Computed values

HSE06 with spin–orbit coupling gives paraelectric antimony sulfide iodide a undoped carriers of each sign (900 K) of 9.1e+14 per cm³. DFT (r2SCAN) gives a neutral missing Mg atom (v_Mg) in rhombohedral intermetallic CaMg2Ni9 [No. 166] (Mg-rich) (remark: ends as Ni on Mg's site, 4.4 Å from a vacancy of Ni) a change of net moment of 1.4 μB. r²SCAN with spin–orbit coupling predicts that trigonal barium strontium antimonide (BaSr2Sb2) [No. 164] (remark: The undoped crystal's own electrons and holes change the coefficient by 10 μV/K or more up to 10¹⁸ per cm³ at 900 K, and the second set's often at heavier doping and lower temperature too. Those values hang on the gap, and on giving electrons and holes the same relaxation time. r2SCAN usually makes a gap too narrow. HSE06 gives these bands a gap of 1.58 eV) has a undoped Seebeck coefficient (600 K) of -394 μV/K. DFT (r2SCAN) gives trigonal francium bismuth fluoride (Fr2BiF6) [No. 164] a hole mass (in the ab plane) of 14 m_e and a hole mass (along c) of 23 m_e. DFT (r2SCAN) gives hexagonal yttrium platinum phosphide (YPtP) [No. 187] a lowest plasmon of 15.87 eV and a width of hyperbolic range of 0.00 eV. HSE06 with spin–orbit coupling predicts that hole carriers in cubic intermetallic Ca3Pb [No. 221] has a Seebeck coefficient at 300 K (doping 1e+18 per cm³) of -19 μV/K, a Seebeck coefficient at 300 K (doping 1e+19 per cm³) of -18 μV/K, a Seebeck coefficient at 300 K (doping 1e+20 per cm³) of -7 μV/K and a Seebeck coefficient at 300 K (doping 1e+21 per cm³) of 34 μV/K. DFT (r2SCAN) predicts that orthorhombic disodium metasilicate [No. 36] has a largest Pockels coefficient of 0.36 pm/V. B3LYP gives spinel ZnFe2O4 [Fd-3m] a calculated band gap of 2.79 eV. When it is measured, the optical gap is 1.91 eV. DFT (r2SCAN) predicts that MgHgS2 [Pna21] has a hole polaron mass of 2.6 m_e. HSE06 with spin–orbit coupling predicts that hole carriers in monoclinic iron arsenide (FeAs4) [No. 12] has a Seebeck coefficient at 300 K (doping 1e+21 per cm³) of 19 μV/K. r²SCAN with spin–orbit coupling predicts that hole carriers in orthorhombic calcium metaplumbate (remark: The undoped crystal's own electrons and holes change the coefficient by 10 μV/K or more up to 10¹⁸ per cm³ at 900 K, and the second set's often at heavier doping and lower temperature too. Those values hang on the gap, and on giving electrons and holes the same relaxation time. r2SCAN usually makes a gap too narrow. HSE06 gives these bands a gap of 1.70 eV) has a highest power factor over relaxation time (600 K) of 43 ×10¹⁰ W/(m K² s) and a highest power factor over relaxation time (900 K) of 47 ×10¹⁰ W/(m K² s). r²SCAN with spin–orbit coupling predicts that orthorhombic cobalt tantalum selenide (CoTa2Se5) [No. 63] has an orbital moments (spins along b, Ta) of -0.018 μB. r²SCAN with HSE06 band edges gives C in an interstitial position (C_i) in monoclinic hafnium dioxide [No. 14] (growth conditions most conducive to defect formation) (remark: further charges may be stable) a formation energy with Fermi level at valence band top (charge +3) of -2.30 eV and a formation energy with Fermi level at valence band top (charge +2) of -0.95 eV. DFT (r2SCAN) predicts that Sc3IrZn8 [R3m] has a field gradient Vzz (Ir) of 1.33 ×10²¹ V/m², a field gradient's asymmetry (Ir) of 0.00, a quadrupole coupling size (Ir) of 26.3 MHz and a highest NQR line (Ir) of 13.2 MHz. DFT (r2SCAN) gives monoclinic rhodium platinum germanide (Rh3PtGe4) [No. 6] a field gradient Vzz (Pt) of 19.0 ×10²¹ V/m² and a field gradient's asymmetry (Pt) of 0.19. DFT (r2SCAN) gives cubic intermetallic Pt3In8Ga [No. 221] a field gradient Vzz (Pt) of -2.05 ×10²¹ V/m² and a field gradient's asymmetry (Pt) of 0.00. r²SCAN with HSE06 band edges predicts that interstitial B (B_i) in orthorhombic BNa2O3Rb [No. 59] (remark: further charges may be stable) has a transition level above valence band (+3/+1) of 1.69 eV, a transition level below conduction band (+3/+1) of 3.16 eV, a transition level above valence band (+1/0) of 2.86 eV, a transition level below conduction band (+1/0) of 1.99 eV and a transition level below conduction band (0/-1) of 0.20 eV. r²SCAN with HSE06 band edges gives a substitutional Mg impurity at the Sc site (Mg_Sc) in trigonal silver scandium indium oxide (Ag2ScInO4) [No. 164] (in equilibrium with the host's decomposition products) (remark: further charges may be stable) a formation energy with Fermi level in mid gap of 0.63 eV. HSE06 with spin–orbit coupling gives 2H-MoSe2 [P63/mmc] a undoped carriers of each sign (600 K) of 1.9e+14 per cm³. DFT (r2SCAN) gives BiCu2NpO2S2 [P4mm] a site moments (Np) of 3.35 μB. r²SCAN+U gives rhombohedral O24P6Ta3W [No. 146] (300 K) a lattice thermal conductivity of 1.7 W/(m K), an isotopically pure lattice thermal conductivity of 1.7 W/(m K), a lattice thermal conductivity in 100 nm grains of 1.4 W/(m K), a lattice thermal diffusivity of 0.93 mm²/s and a heat capacity weighted anharmonic linewidth percent of frequency of 2.3. r²SCAN with spin–orbit coupling gives KCrSnSe4 [Pm] an orbital moments (spins along [1 0 0.03], Cr) of -0.002 μB and an orbital moments (spins along b, Cr) of -0.005 μB. r²SCAN+rVV10 predicts that Ba2LaAlS5 [Cmc21] has a rms displacement at 298 K (Al, a) of 0.093 Å, a rms displacement at 298 K (Al, b) of 0.101 Å, a rms displacement at 298 K (Al, c) of 0.106 Å, a rms displacement at 298 K (S, a) of 0.095 Å, a rms displacement at 298 K (S, b) of 0.109 Å and a rms displacement at 298 K (S, c) of 0.107 Å. r²SCAN with spin–orbit coupling predicts that holes in 19H-SiC [P3m1] has a Seebeck coefficient at 300 K (doping 1e+18 per cm³) of 614 μV/K, a Seebeck coefficient at 300 K (doping 1e+19 per cm³) of 416 μV/K, a Seebeck coefficient at 300 K (doping 1e+20 per cm³) of 225 μV/K and a Seebeck coefficient at 300 K (doping 1e+21 per cm³) of 72 μV/K. r²SCAN+rVV10 predicts that the Cu (001)/BaO-terminated BaTiO3 (001) interface has a spacing of 3.16 Å. HSE06 with spin–orbit coupling predicts that the junction between SiGe (Ge content 62.5%) and SiSn (Sn content 9.375%) on a (001) Si substrate (remark: the electron barrier from the first layer into the second missed its lab check) has a hole barrier from the first layer into the second of 0.327 eV. r²SCAN+rVV10 with HSE06 band edges gives a film of MgPd (100) [Pm-3m] on BaMg2Bi2 (10-11) [P-3m1] (remark: this method failed a lab check: a barrier's change between two metals on one substrate) a hole barrier of 0.07 eV. r²SCANh predicts that hexagonal intermetallic VCo3 [No. 194] has a formation energy of 0.04 eV per atom. DFT (r2SCAN) predicts that Ir3Se8 [R-3] has a field gradient Vzz (Ir) of 9.58 ×10²¹ V/m², a field gradient's asymmetry (Ir) of 0.83, a quadrupole coupling size (Ir) of 189 MHz and a highest NQR line (Ir) of 105 MHz. DFT (r2SCAN) predicts that triclinic O14P4Rh2Sr [No. 2] has a rms displacement along one axis at 0 K (Sr) of 0.047 Å, a rms displacement along one axis at 0 K (Rh) of 0.030 Å, a rms displacement along one axis at 0 K (P) of 0.039 Å and a rms displacement along one axis at 0 K (O) of 0.057 Å. DFT (r2SCAN) gives orthorhombic intermetallic NiPdAuIn [No. 47] a field gradient Vzz (Au) of -13.5 ×10²¹ V/m², a field gradient's asymmetry (Au) of 0.32, a quadrupole coupling size (Au) of 178 MHz and a highest NQR line (Au) of 90.6 MHz. DFT (r2SCAN) gives SmAuGe [P63mc] a field gradient Vzz (Au) of 31.6 ×10²¹ V/m², a field gradient's asymmetry (Au) of 0.00, a quadrupole coupling size (Au) of 418 MHz, a highest NQR line (Au) of 209 MHz and a field gradient Vzz (Ge) of 0.75 ×10²¹ V/m².